PET-OMAD-S (machine-learned potential) predicts that LaInSe3 (P2_1/m) has an energy of formation of -1.13 eV per atom.
HSEsol predicts that InNiSn (F-43m) has a lowest optical phonon at the zone centre (negative if imaginary) of 146.6 cm⁻¹.
SOGGA gives Ca2SbBr (P4/mmm) a shear modulus (Hill average) of 21.94 GPa, a Young's modulus (Hill average) of 54.78 GPa, an elastic constant C11 of 56.83 GPa, an elastic constant C12 of 33.07 GPa, an elastic constant C13 of 8.60 GPa and an elastic constant C33 of 117.2 GPa.
PBEsol predicts that Mo4InC2As (P-6m2) has an elastic constant C33 of 327.5 GPa, an elastic constant C44 of 82.51 GPa, a Poisson's ratio (Hill average) of 0.326, a longitudinal speed of sound in a polycrystal of 5.877 km/s, a transverse speed of sound in a polycrystal of 2.984 km/s and an elastic Debye temperature of 415.5 K.
TASK gives YSc4InN6 (P3m1) a mean electron mass of 0.42 electron masses.
PBEsol predicts that ordered Mg0.5Hg0.5SiP2 (I-4) has a shear modulus (Hill average) of 37.17 GPa, a Young's modulus (Hill average) of 96.68 GPa, an elastic constant C11 of 119.8 GPa, an elastic constant C12 of 61.76 GPa, an elastic constant C13 of 65.71 GPa and an elastic constant C33 of 102.4 GPa.
PBEsol gives Ag2SiS2Te (Imm2) a bulk modulus of 61 GPa.
PET-OMAD-S (machine-learned potential) predicts that Ga2SeI4 (I4/mmm) has an energy of formation of -0.25 eV per atom.
rev-vdW-DF2 predicts that Zr2HgN (Cmcm) (remark: doubtful: it includes the strain energy of another functional's geometry) has an energy of formation of -1.18 eV per atom.
PBEsol gives CoRh2Ni (I-4m2) a calculated band gap of 0.00 eV.
r2SCAN-L predicts that ordered Sr0.5Ca0.5S (R-3m) has a calculated band gap of 2.67 eV.
LDA (VWN) predicts that YLu3S8 (P1) has a calculated smallest direct gap of 1.902 eV.